DFT results

W(CO)3* → W(CO)2* + CO* on Si-terminated tetragonal WSi2(112) | harmonic transition-state theory on r2SCAN+rVV10//rev-vdW-DF2 (remark: the same calculation in rev-vdW-DF2 missed its lab check on barriers) | log10(k_f/s⁻¹) at 200 °C 4.1 | log10(k_f/s⁻¹) at 300 °C 5.6 | log10(k_f/s⁻¹) at 400 °C 6.6 | log10 of the reverse reaction rate per site in s⁻¹ at unit coverages and 300 °C 10.1
R3m InGaZnO4 with 6.25% of the O atoms replaced by H (3.1×10²¹ cm⁻³), crystal with Ga and Zn in separate layers, periodic array of neutral dopants, site beside 1 Ga and 3 Zn, at the undoped r2SCAN lattice, no spin-orbit coupling | LAK on r2SCAN geometries (remark: the same calculation in HSE06 missed its lab check) | optical effective mass of electrons m*_opt 0.822 m_e | unscreened Drude plasma energy 2.27 eV